- a-Al₂O₃ (7.2 OH/nm²), C atom (bonded to 3 H and Si; one of 3 alike) of intact adsorbed SiMe3(OEt), coverage = 0.90/nm2: HSE06 ΔSCF on r²SCAN+rVV10 geometries (remark: not checked against measurements; one small patch, and a learned potential made the glass; the surface is metastable, as it has a lower form) core-level C 1s binding-energy shift (relative to C bonded to 3 H and Si in gaseous SiMe3(OEt)) 0.06 eV
- hydroxylated (1̄11) face of monoclinic-phase ZrO₂ bearing 4.5 bridging OH groups per square nanometer, C atom (in C7H10NZr; bonded to 2 H, N and Zr) of the adsorbed product of the step O-Zr(C5H5)(NMe2)2* → O-Zr(C5H5)(NMeCH2)* + HNMe2 (earlier: ZrCp(NMe2)3 binds at O-H and loses NMe2 as HNMe2), coverage = 0.75/nm2: r²SCAN ΔSCF on r²SCAN+rVV10 geometries (remark: not checked against measurements; the product may have lower forms) XPS chemical shift of C 1s relative to carbon bonded to 3 H and N in gaseous cyclopentadienyl tris(dimethylamino)zirconium -2.79 eV, initial-state part of the C 1s shift (relative to C bonded to 3 H and N in gaseous ZrCp(NMe2)3) -0.87 eV, final-state C 1s core-level shift contribution relative to the C bonded to 3 H and N in free ZrCp(NMe2)3 molecules -1.92 eV
- low-cristobalite SiO₂(101) with surface fluorine at an areal density of 4.9 nm⁻², C atom (bonded to 3 H and N; C-N 1.48 Å) of intact adsorbed Hf(NEtMe)4, coverage = 0.61/nm2: HSE06 ΔSCF on r²SCAN+rVV10 geometries (remark: not checked against measurements) core-level C 1s binding-energy shift relative to C bonded to 3 H and N in gaseous Hf(NEtMe)4, a mean over 4 such atoms 0.86 eV
- bare Ta(110), C atom (bonded to H and 2 C, and to Ta of the surface) of intact adsorbed pyridine, coverage 0.81 per nm²: PBEsol ΔSCF on r²SCAN+rVV10 geometries (remark: not checked against measurements) core-level C 1s binding-energy shift (relative to C bonded to H and 2 C in gaseous pyridine, 1.39 and 1.39 Å from its heavy neighbours, after adding the adsorbate-free surface's work function) -1.30 eV
- hydroxylated (1̄11) face of monoclinic-phase HfO₂ bearing 2.3 terminal and 2.3 bridging OH groups per square nanometer, C atom (in C8H19HfO3; bonded to 3 H and C; one of 6 alike) of the adsorbed product of the step O-Hf(OtBu)3* + H2O → O-Hf(OH)(OtBu)2* + tBuOH (earlier: Hf(OtBu)4 binds at O-H and loses OtBu as tBuOH), coverage = 0.76/nm2: HSE06 ΔSCF on r²SCAN+rVV10 geometries (remark: not checked against measurements; the product may have lower forms) core-level C 1s binding-energy shift (relative to C bonded to 3 H and C in gaseous Hf(OtBu)4) 0.30 eV
- bare Mo(110), C atom (in C11H13Hf; bonded to H, 2 C and Hf; one of 9 alike) of reacted HfCp2Me2 (split into C11H13Hf (on Mo) and CH3 (on Mo)), coverage 0.89 per nm²: r²SCAN ΔSCF on r²SCAN+rVV10 geometries (remark: not checked against measurements; other products may be lower) core-level C 1s binding-energy shift (relative to C bonded to H, 2 C and Hf in gaseous HfCp2Me2, after adding the adsorbate-free surface's work function) -0.73 eV
- bare NiSi(010), in the setting Pnma, whose b is the shortest axis, C atom (bonded to 3 H and C; one of 4 alike) of intact adsorbed Hf(NEtMe)4, coverage 0.44 per nm²: PBEsol ΔSCF on r²SCAN+rVV10 geometries (remark: not checked against measurements; the thin slab distorts; the surface is metastable, as it has a lower form; a charge-transfer final state, so the main line may lie higher) core-level C 1s binding-energy shift (relative to C bonded to 3 H and C in gaseous Hf(NEtMe)4, after adding the adsorbate-free surface's work function) 0.61 eV
- bare β-Ga₂O₃ (010) surface, C atom (bonded to 2 O and C, and to O of the surface) of intact adsorbed acetic acid, coverage = 0.73/nm2: HSE06 ΔSCF on r²SCAN+rVV10 geometries (remark: not checked against measurements; the surface is metastable, as it has a lower form; at best metastable, as a reacted form is lower; a bond of the surface opens) C 1s CLS vs. the C site with 2 O and one C as bonded neighbors in gas-phase AcOH -0.60 eV
- bare β-Si3N4(0001), C atom (in C3H7O; bonded to H, O and 2 C) of reacted iPrOH (split into C3H7O (on Si) and H (on N)), coverage 0.67 per nm²: PBEsol ΔSCF on r²SCAN+rVV10 geometries (remark: not checked against measurements; the surface is metastable, as it has a lower form; other products may be lower) C 1s BE shift referenced to C bonded to H, O and 2 C in gas-phase iPrOH -0.71 eV
- clean 4H-SiC(112̄0) surface, C atom (in C2H3O2; bonded to 2 O and C, and to C of the surface) of reacted acetic acid (split into C2H3O2 (on C and Si) and H (on C)), coverage = 0.93/nm2: PBEsol ΔSCF on r²SCAN+rVV10 geometries (remark: not checked against measurements; other products may be lower) C 1s CLS vs. the C site with 2 O and one C as bonded neighbors in gas-phase AcOH -1.75 eV
- bare Si(100) p(2×2) surface with tilted dimers, C atom (in C4H10N; bonded to 2 H, N and C; one of 2 alike) of reacted SiH2(NEt2)2 (split into C4H12NSi (on Si) and C4H10N (on Si)), coverage = 0.42/nm2: PBEsol ΔSCF on r²SCAN+rVV10 geometries (remark: not checked against measurements; other products may be lower) C 1s core-electron binding-energy shift referenced to the C with 2 H, N and C neighbours in gas-phase bis(diethylamino)silane -0.73 eV
- clean Cu(111), C atom (bonded to 3 H and C) of intact adsorbed BuPO3H2, coverage = 0.67/nm2: PBEsol ΔSCF on r²SCAN+rVV10 geometries (remark: not checked against measurements) core-level C 1s binding-energy shift (relative to C bonded to 3 H and C in gaseous BuPO3H2, after adding the adsorbate-free surface's work function) -1.31 eV